First-principles data

Formula & Symmetry & System & Theory & Remark & Result & experiment \\
\hline
rhombohedral Ca3SiO5 & R3m & -2.4% biaxial strain in the (10-10) plane & DFT-PBEsol & - & lattice parameter c 24.46 Å; density 3.223 g cm⁻³; ⟨d$_{NN}$⟩ 1.930 Å; shortest Ca–X distance (X in the first shell) 2.267 Å; maximum distance from Ca to its first-shell neighbors 2.495 Å; out-of-plane strain ε$_⊥$ for the (10$\bar{1}$0) orientation 1.846 % & unstrained Ca3SiO5 (R, R3m): a = 7.057, c = 24.974 Å (single crystal, stabilised with Sr); unstrained Ca3SiO5 (hatrurite, R3m): density 3.139 g/cm³ (298 K) \\
rhombohedral SnMg$_4$S$_4$Te & R3m, No. 160 & - & DFT-r2SCAN & doubtful: two programs disagree under PBEsol & lattice parameter c 48.30 Å & - \\
gamma-MoC & P-6m2 & +2% biaxial strain in the (10-10) plane & DFT-r2SCAN & - & lattice parameter c 2.874 Å; density 8.431 g cm⁻³; ⟨d$_{NN}$⟩ 2.204 Å; shortest Mo–X distance (X in the first shell) 2.204 Å; maximum distance from Mo to its first-shell neighbors 2.223 Å; out-of-plane strain ε$_⊥$ for the (10$\bar{1}$0) orientation -1.174 % & unstrained MoC (simple hexagonal, P-6m2): a = 2.9, c = 2.81 Å; unstrained MoC (γ, hexagonal, P-6m2): density 8.65 g/cm³ \\
NiAs-type ScTe & - & uniaxial [1$\bar{1}$00] strain of -2% & DFT-r2SCAN & - & lattice parameter c 6.990 Å; density 5.638 g cm⁻³; ⟨d$_{NN}$⟩ 2.934 Å; shortest Sc–X distance (X in the first shell) 2.934 Å; maximum distance from Sc to its first-shell neighbors 2.946 Å; mean lateral strain ε$_{lat}$ 0.550 % & unstrained ScTe (NiAs type, P63/mmc): a = 4.12, c = 6.748 Å (298 K); unstrained ScTe (hexagonal, P63/mmc): density 5.65 g/cm³ (298 K) \\